At the GW (G0W0 from r2SCAN) level, tetragonal Li3S4V in I-42m shows a calculated band gap of 3.2 eV.

According to r2SCAN+rVV10, LiBeP in P63mc has a magnetization M of 0.0 μ_B/atom.

At the an independent-particle absorption spectrum (r2SCAN+rVV10, shifted to HSE06's gap) level, monoclinic Ba2I2O2Zn in C2/m (gap: HSE06, wavelength: 589, thickness: 500) shows a calculated absorption onset relative to the band gap of 0.08 eV, an index of refraction at 589 nm of 2.07 and a Δn(589 nm) of 0.066.

According to r2SCAN+rVV10, monoclinic FeSe2Tl in C2/m has a conduction-band density of states effective mass of 4.12 m_0, an electron effective mass in the lightest direction of 1.99 m_0, an effective electron mass m_n* in the direction of largest mass of 5.57 m_0, a splitting between the lowest and next conduction bands at the conduction band minimum of 0.09 eV, a hole density-of-states effective mass of 2.18 m_0 and a hole effective mass in the lightest direction of 0.86 m_0.